Relaxed structures from a DFT study of Ge on Si's site at the perfect screw dislocation in Si (Fd-3m)

They can include metastable forms and reference structures, such as a clean host or a free molecule. Learned potentials proposed many of the starting structures, and made any amorphous part.

The defect in the dipole's cell (GeSi575, charge +2), relaxed in r2SCAN:
576
Lattice="20.3435 -18.8596 1.9249 19.8426 18.8596 -1.9245 0 0 15.3992" pbc="T T T"
Si 28.89 9.816 -0.957
Si 13.282 8.965 -0.692
Si 26.655 9.077 -0.737
Si 13.275 6.609 -0.626
Si 15.501 9.771 -0.555
Si 24.411 13.011 -0.58
Si 17.76 5.878 -0.464
Si 24.437 5.934 -0.538
Si 19.978 6.683 -0.453
Si 19.971 9.042 -0.498
Si 22.193 9.846 -0.54
Si 15.503 12.13 -0.523
Si 22.188 12.206 -0.488
Si 17.72 12.933 -0.449
Si 17.786 3.522 -0.32
Si 17.702 15.29 -0.315
Si 19.911 16.106 -0.296
Si 13.564 -0.451 0.048
Si 15.729 0.364 -0.027
Si 39.061 0.387 0.007
Si 19.852 18.459 -0.044
Si 5.595 0.444 0.078
Si 28.792 0.536 0.276
Si 24.649 -3.5 0.398
Si 13.499 -2.811 0.362
Si 5.485 2.789 0.359
Si 34.525 3.469 0.39
Si 26.869 -2.693 0.544
Si 32.307 2.648 0.511
Si 11.313 -3.701 0.645
Si 7.715 3.513 0.609
Si 11.304 -6.02 0.72
Si 7.708 5.887 0.705
Si 29.146 -6.671 0.838
Si 30.016 6.67 0.845
Si 30.02 9.03 0.92
Si 9.052 -6.685 1.042
Si 9.925 9.017 0.97
Si 9.923 6.654 1.051
Si 31.36 -5.902 1.184
Si 27.754 3.686 1.24
Si 27.763 6.006 1.167
Si 12.16 9.761 1.191
Si 25.545 9.851 1.236
Si 31.354 -3.528 1.279
Si 12.199 2.679 1.349
Si 14.406 5.844 1.343
Si 25.543 12.216 1.297
Si 6.762 -2.661 1.375
Si 16.627 6.644 1.437
Si 23.322 6.708 1.401
Si 16.623 9.003 1.386
Si 23.317 9.068 1.368
Si 18.844 9.806 1.427
Si 14.38 12.912 1.391
Si 4.544 -3.484 1.497
Si 33.584 -2.804 1.528
Si 25.564 2.804 1.52
Si 14.419 3.485 1.493
Si 21.102 5.906 1.477
Si 18.837 12.164 1.471
Si 21.054 12.969 1.459
Si 10.28 -0.548 1.604
Si 18.913 2.738 1.636
Si 21.124 3.547 1.614
Si 21.029 15.325 1.602
Si 33.477 -0.458 1.808
Si 25.486 0.449 1.812
Si 23.332 -0.379 1.913
Si 2.197 0.419 1.904
Si 12.399 0.355 1.884
Si 18.984 0.385 1.905
Si 35.7 0.359 1.908
Si 16.778 -0.429 1.955
Si 6.674 -0.336 2.026
Si 19.158 -16.12 2.184
Si 21.368 -15.304 2.203
Si 21.28 -3.535 2.21
Si 16.828 -2.784 2.189
Si 21.348 -12.947 2.337
Si 19.089 -6.697 2.342
Si 14.615 -3.587 2.292
Si 23.492 -2.722 2.259
Si 35.656 2.703 2.268
Si 4.36 3.578 2.285
Si 16.881 -12.22 2.377
Si 23.566 -12.144 2.411
Si 16.875 -9.859 2.429
Si 23.566 -9.786 2.444
Si 19.096 -9.056 2.387
Si 14.629 -5.944 2.424
Si 21.307 -5.892 2.354
Si 14.658 -13.026 2.467
Si 25.793 -6.625 2.516
Si 10.15 -2.771 2.512
Si 12.413 -9.091 2.625
Si 25.786 -8.98 2.581
Si 12.414 -6.742 2.632
Si 28.045 -3.499 2.584
Si 31.159 3.486 2.554
Si 28.031 -5.865 2.704
Si 8.809 2.87 2.656
Si 31.154 5.85 2.696
Si 28.843 0.574 2.788
Si 8.707 0.565 2.931
Si 28.892 9.829 2.899
Si 7.933 -5.866 3.033
Si 11.056 5.85 3.042
Si 32.508 -6.748 3.106
Si 28.912 2.874 3.08
Si 26.661 9.074 3.141
Si 7.943 -3.496 3.153
Si 30.251 -2.773 3.225
Si 11.056 3.484 3.184
Si 13.279 6.634 3.23
Si 26.663 6.715 3.154
Si 13.276 8.996 3.164
Si 24.439 5.934 3.324
Si 19.968 9.036 3.349
Si 15.501 9.78 3.296
Si 22.19 9.839 3.307
Si 15.496 12.138 3.327
Si 24.407 13.001 3.259
Si 34.713 -3.592 3.446
Si 17.753 5.87 3.383
Si 19.973 6.676 3.393
Si 22.186 12.199 3.358
Si 17.715 12.94 3.403
Si 36.924 -2.786 3.549
Si 3.394 -2.715 3.478
Si 15.559 2.699 3.473
Si 17.775 3.512 3.525
Si 24.455 3.577 3.452
Si 17.694 15.298 3.539
Si 22.244 2.77 3.559
Si 19.904 16.109 3.559
Ge 26.778 -0.336 3.714
Si 3.241 -0.374 3.821
Si 36.876 -0.431 3.784
Si 15.6 0.356 3.831
Si 22.291 0.418 3.831
Si 39.081 0.385 3.833
Si 19.832 18.461 3.83
Si 13.375 -0.458 3.93
Si 20.101 -0.399 3.858
Si 5.405 0.44 3.896
Si 32.507 0.354 3.857
Si 22.494 -16.09 4.103
Si 18.029 -15.345 4.14
Si 17.951 -3.566 4.128
Si 20.162 -2.753 4.108
Si 30.391 -0.551 4.132
Si 24.635 -3.49 4.246
Si 13.485 -2.803 4.211
Si 5.471 2.799 4.211
Si 18.007 -12.987 4.282
Si 24.687 -12.927 4.338
Si 20.226 -12.18 4.271
Si 20.221 -9.82 4.313
Si 15.754 -6.724 4.336
Si 22.438 -6.656 4.302
Si 17.972 -5.923 4.262
Si 34.519 3.485 4.252
Si 13.541 -12.241 4.437
Si 15.757 -9.083 4.369
Si 22.442 -9.016 4.355
Si 24.659 -5.853 4.4
Si 26.859 -2.7 4.373
Si 32.298 2.678 4.39
Si 26.909 -12.146 4.509
Si 13.539 -9.887 4.504
Si 26.911 -9.791 4.521
Si 11.253 -3.526 4.459
Si 7.655 3.688 4.496
Si 11.264 -5.901 4.556
Si 7.668 6.007 4.57
Si 29.149 -6.685 4.694
Si 30.02 6.651 4.687
Si 29.14 -9.043 4.768
Si 9.929 9.026 4.822
Si 30.018 9.015 4.764
Si 9.047 -6.667 4.901
Si 9.919 6.668 4.897
Si 31.401 -6.022 5.019
Si 27.803 5.883 5.032
Si 31.414 -3.703 5.092
Si 27.814 3.507 5.128
Si 12.158 9.776 5.068
Si 25.53 9.873 5.083
Si 6.771 -2.693 5.196
Si 12.209 2.649 5.226
Si 14.405 5.832 5.191
Si 16.624 9 5.233
Si 23.311 9.07 5.218
Si 25.529 12.228 5.15
Si 4.55 -3.5 5.335
Si 14.427 3.469 5.347
Si 21.095 5.909 5.327
Si 16.627 6.639 5.287
Si 23.313 6.711 5.252
Si 18.846 9.805 5.275
Si 18.842 12.165 5.317
Si 14.381 12.913 5.25
Si 21.061 12.973 5.306
Si 33.598 -2.813 5.377
Si 25.579 2.792 5.382
Si 21.04 15.331 5.447
Si 8.687 0.534 5.452
Si 18.904 2.739 5.482
Si 21.115 3.552 5.461
Si 33.668 -0.454 5.692
Si 6.569 -0.37 5.731
Si 18.964 0.385 5.731
Si 25.673 0.453 5.691
Si 16.775 -0.433 5.758
Si 23.457 -0.371 5.763
Si 2.194 0.417 5.803
Si 35.831 0.36 5.768
Si 12.295 0.324 5.878
Si 19.165 -16.123 6.028
Si 21.376 -15.313 6.049
Si 16.821 -2.785 6.029
Si 14.61 -3.593 6.136
Si 21.29 -3.526 6.065
Si 23.505 -2.715 6.119
Si 35.676 2.701 6.11
Si 4.356 3.577 6.141
Si 21.353 -12.955 6.185
Si 16.882 -12.213 6.23
Si 19.099 -9.05 6.239
Si 19.093 -6.691 6.196
Si 21.312 -5.885 6.206
Si 14.661 -13.016 6.328
Si 23.572 -12.152 6.261
Si 16.877 -9.853 6.281
Si 23.566 -9.795 6.293
Si 14.628 -5.949 6.265
Si 12.406 -9.09 6.447
Si 25.792 -9.013 6.426
Si 12.404 -6.732 6.434
Si 25.787 -6.651 6.361
Si 28.013 -3.509 6.412
Si 8.818 2.756 6.363
Si 31.126 3.48 6.433
Si 10.16 -2.882 6.504
Si 28.013 -5.872 6.552
Si 31.135 5.85 6.554
Si 30.361 -0.58 6.654
Si 28.89 9.815 6.742
Si 10.261 -0.576 6.781
Si 7.916 -5.861 6.891
Si 30.259 -2.886 6.933
Si 11.039 5.845 6.885
Si 32.503 -6.729 7.004
Si 7.913 -3.495 7.032
Si 11.025 3.478 7.006
Si 26.654 6.726 6.955
Si 13.282 8.965 7.008
Si 26.655 9.076 6.963
Si 28.917 2.756 7.075
Si 13.275 6.609 7.074
Si 15.501 9.771 7.145
Si 24.411 13.011 7.12
Si 17.76 5.878 7.235
Si 24.437 5.933 7.166
Si 19.978 6.683 7.246
Si 19.971 9.042 7.202
Si 22.193 9.846 7.159
Si 15.503 12.13 7.177
Si 22.188 12.206 7.211
Si 34.709 -3.592 7.303
Si 3.413 -2.717 7.319
Si 15.576 2.707 7.331
Si 24.448 3.578 7.299
Si 17.72 12.933 7.251
Si 36.919 -2.784 7.409
Si 22.237 2.77 7.4
Si 17.786 3.522 7.38
Si 17.702 15.29 7.385
Si 19.911 16.106 7.404
Si 32.395 0.321 7.561
Si 22.281 0.414 7.639
Si 13.564 -0.451 7.748
Si 3.371 -0.373 7.678
Si 20.076 -0.4 7.686
Si 26.668 -0.371 7.715
Si 36.875 -0.433 7.684
Si 15.729 0.364 7.672
Si 39.062 0.387 7.707
Si 19.852 18.459 7.656
Si 5.595 0.444 7.778
Si 22.489 -16.088 7.964
Si 18.041 -15.339 7.985
Si 17.94 -3.562 7.975
Si 20.152 -2.752 7.954
Si 28.788 0.533 7.984
Si 18.014 -12.983 8.129
Si 20.231 -12.178 8.117
Si 17.964 -5.921 8.111
Si 24.647 -3.501 8.098
Si 13.499 -2.811 8.062
Si 5.485 2.789 8.059
Si 34.525 3.468 8.09
Si 24.689 -12.926 8.197
Si 20.224 -9.82 8.161
Si 15.75 -9.082 8.22
Si 22.444 -9.017 8.203
Si 15.744 -6.723 8.187
Si 22.439 -6.659 8.152
Si 24.661 -5.86 8.247
Si 26.868 -2.696 8.243
Si 32.307 2.646 8.211
Si 13.525 -12.232 8.29
Si 11.314 -3.701 8.344
Si 7.715 3.513 8.309
Si 26.904 -12.126 8.407
Si 13.522 -9.866 8.352
Si 26.908 -9.776 8.398
Si 11.304 -6.02 8.419
Si 7.708 5.887 8.405
Si 29.147 -6.672 8.541
Si 30.016 6.669 8.545
Si 29.144 -9.034 8.621
Si 30.02 9.029 8.62
Si 9.052 -6.685 8.742
Si 9.925 9.016 8.671
Si 9.923 6.653 8.751
Si 31.361 -5.903 8.884
Si 27.753 3.685 8.942
Si 27.763 6.005 8.867
Si 12.16 9.76 8.891
Si 25.545 9.851 8.935
Si 31.354 -3.528 8.978
Si 12.199 2.679 9.049
Si 14.405 5.844 9.043
Si 25.543 12.216 8.997
Si 6.762 -2.661 9.075
Si 16.627 6.644 9.137
Si 23.321 6.71 9.102
Si 16.623 9.003 9.085
Si 23.316 9.069 9.068
Si 18.843 9.806 9.127
Si 14.38 12.911 9.09
Si 4.544 -3.484 9.197
Si 33.584 -2.804 9.228
Si 25.567 2.797 9.226
Si 14.419 3.485 9.193
Si 21.102 5.906 9.177
Si 18.837 12.164 9.171
Si 21.054 12.969 9.158
Si 10.28 -0.548 9.303
Si 18.912 2.738 9.336
Si 21.124 3.547 9.315
Si 21.029 15.325 9.302
Si 33.475 -0.458 9.508
Si 25.501 0.437 9.546
Si 23.336 -0.379 9.618
Si 2.197 0.419 9.604
Si 12.399 0.355 9.583
Si 18.982 0.386 9.607
Si 35.699 0.359 9.608
Si 16.776 -0.429 9.655
Si 6.674 -0.336 9.725
Si 19.158 -16.12 9.883
Si 21.368 -15.304 9.902
Si 21.279 -3.536 9.91
Si 16.828 -2.784 9.889
Si 21.348 -12.947 10.037
Si 19.088 -6.697 10.042
Si 14.615 -3.587 9.992
Si 23.489 -2.722 9.959
Si 35.656 2.703 9.967
Si 4.36 3.578 9.985
Si 16.88 -12.221 10.076
Si 23.566 -12.144 10.111
Si 16.875 -9.86 10.129
Si 23.566 -9.785 10.143
Si 19.096 -9.056 10.086
Si 14.628 -5.944 10.124
Si 21.306 -5.892 10.053
Si 14.658 -13.027 10.167
Si 25.793 -6.624 10.215
Si 10.15 -2.771 10.211
Si 12.413 -9.091 10.324
Si 25.786 -8.98 10.281
Si 12.413 -6.742 10.331
Si 28.043 -3.493 10.285
Si 31.156 3.48 10.254
Si 28.029 -5.861 10.406
Si 8.81 2.87 10.355
Si 31.152 5.846 10.395
Si 28.807 0.56 10.505
Si 8.707 0.564 10.631
Si 28.892 9.829 10.599
Si 7.933 -5.865 10.732
Si 11.056 5.85 10.742
Si 32.509 -6.749 10.806
Si 28.908 2.866 10.781
Si 26.661 9.075 10.84
Si 7.943 -3.496 10.853
Si 30.251 -2.772 10.925
Si 11.056 3.484 10.884
Si 13.28 6.634 10.93
Si 26.662 6.717 10.853
Si 13.276 8.996 10.863
Si 24.439 5.935 11.023
Si 19.968 9.036 11.049
Si 15.501 9.78 10.996
Si 22.189 9.841 11.006
Si 15.497 12.137 11.027
Si 24.407 13.001 10.959
Si 34.713 -3.592 11.146
Si 17.753 5.871 11.083
Si 19.973 6.677 11.093
Si 22.186 12.2 11.058
Si 17.715 12.94 11.102
Si 36.924 -2.786 11.248
Si 3.394 -2.715 11.177
Si 15.559 2.699 11.172
Si 17.774 3.512 11.225
Si 24.456 3.578 11.151
Si 17.694 15.298 11.239
Si 22.245 2.77 11.259
Si 19.904 16.109 11.259
Si 26.773 -0.338 11.411
Si 3.241 -0.374 11.52
Si 36.876 -0.431 11.484
Si 15.599 0.356 11.531
Si 22.29 0.418 11.532
Si 39.081 0.385 11.532
Si 19.832 18.461 11.53
Si 13.374 -0.458 11.63
Si 20.1 -0.399 11.558
Si 5.405 0.44 11.596
Si 32.501 0.355 11.555
Si 22.495 -16.09 11.803
Si 18.03 -15.345 11.84
Si 17.95 -3.566 11.828
Si 20.162 -2.753 11.808
Si 30.383 -0.55 11.833
Si 24.64 -3.483 11.943
Si 13.485 -2.803 11.91
Si 5.471 2.799 11.911
Si 18.007 -12.986 11.982
Si 24.688 -12.927 12.037
Si 20.227 -12.179 11.971
Si 20.222 -9.819 12.013
Si 15.753 -6.725 12.036
Si 22.44 -6.653 12.001
Si 17.972 -5.924 11.962
Si 34.519 3.486 11.952
Si 13.539 -12.243 12.137
Si 15.756 -9.084 12.069
Si 22.444 -9.014 12.055
Si 24.662 -5.846 12.098
Si 26.858 -2.663 12.064
Si 32.298 2.679 12.09
Si 26.909 -12.145 12.209
Si 13.538 -9.889 12.204
Si 26.911 -9.791 12.221
Si 11.253 -3.526 12.158
Si 7.655 3.688 12.196
Si 11.263 -5.901 12.255
Si 7.668 6.007 12.27
Si 29.149 -6.684 12.393
Si 30.02 6.652 12.386
Si 29.139 -9.042 12.468
Si 9.929 9.026 12.521
Si 30.018 9.015 12.463
Si 9.047 -6.667 12.6
Si 9.919 6.668 12.596
Si 31.401 -6.022 12.718
Si 27.804 5.886 12.731
Si 31.413 -3.703 12.792
Si 27.813 3.512 12.826
Si 12.158 9.776 12.767
Si 25.53 9.874 12.783
Si 25.529 12.229 12.85
Si 6.771 -2.693 12.895
Si 12.209 2.649 12.926
Si 14.405 5.832 12.891
Si 23.312 6.713 12.95
Si 16.624 9 12.933
Si 23.311 9.071 12.917
Si 14.381 12.913 12.95
Si 4.55 -3.5 13.034
Si 14.427 3.469 13.047
Si 21.095 5.91 13.026
Si 16.627 6.64 12.987
Si 18.846 9.805 12.975
Si 18.842 12.165 13.017
Si 21.061 12.973 13.006
Si 33.598 -2.813 13.076
Si 25.582 2.789 13.077
Si 21.04 15.332 13.147
Si 8.687 0.534 13.151
Si 18.904 2.739 13.181
Si 21.115 3.553 13.16
Si 33.665 -0.454 13.39
Si 6.569 -0.37 13.43
Si 18.963 0.385 13.43
Si 25.694 0.444 13.357
Si 16.774 -0.433 13.457
Si 23.467 -0.369 13.458
Si 2.195 0.417 13.503
Si 35.829 0.36 13.466
Si 12.294 0.324 13.578
Si 19.166 -16.123 13.728
Si 21.376 -15.312 13.748
Si 16.821 -2.785 13.729
Si 14.61 -3.592 13.836
Si 21.291 -3.525 13.764
Si 23.507 -2.713 13.817
Si 35.676 2.701 13.809
Si 4.356 3.577 13.841
Si 21.354 -12.954 13.885
Si 16.882 -12.212 13.929
Si 19.099 -9.049 13.938
Si 19.094 -6.69 13.896
Si 21.313 -5.884 13.906
Si 14.661 -13.016 14.028
Si 23.572 -12.151 13.96
Si 16.878 -9.853 13.981
Si 23.567 -9.794 13.992
Si 14.628 -5.949 13.964
Si 12.406 -9.09 14.146
Si 25.792 -9.011 14.125
Si 12.405 -6.732 14.133
Si 25.788 -6.648 14.059
Si 28.01 -3.498 14.106
Si 8.818 2.756 14.062
Si 31.127 3.482 14.132
Si 28.012 -5.865 14.247
Si 10.16 -2.882 14.204
Si 31.136 5.851 14.254
Si 30.363 -0.58 14.351
Si 10.261 -0.576 14.481
Si 7.916 -5.861 14.591
Si 30.258 -2.885 14.632
Si 11.039 5.845 14.584
Si 32.503 -6.729 14.704
Si 7.913 -3.495 14.731
Si 11.025 3.478 14.706
Si 26.654 6.728 14.655
Si 28.918 2.759 14.771
Si 34.709 -3.592 15.002
Si 3.413 -2.717 15.019
Si 15.576 2.707 15.031
Si 24.448 3.579 14.992
Si 36.918 -2.784 15.109
Si 22.237 2.77 15.098
Si 32.395 0.322 15.261
Si 22.284 0.415 15.332
Si 3.371 -0.373 15.378
Si 20.078 -0.4 15.382
Si 26.671 -0.369 15.4
Si 36.874 -0.433 15.382
Si 22.489 -16.088 15.663
Si 18.041 -15.339 15.685
Si 17.941 -3.561 15.674
Si 20.153 -2.752 15.653
Si 18.014 -12.983 15.829
Si 20.231 -12.177 15.816
Si 17.964 -5.92 15.811
Si 24.689 -12.926 15.897
Si 20.224 -9.819 15.861
Si 15.751 -9.082 15.92
Si 22.445 -9.017 15.903
Si 15.744 -6.722 15.887
Si 22.44 -6.658 15.851
Si 24.662 -5.859 15.946
Si 13.525 -12.231 15.99
Si 26.904 -12.126 16.107
Si 13.523 -9.866 16.052
Si 26.908 -9.775 16.097
Si 29.144 -9.033 16.318
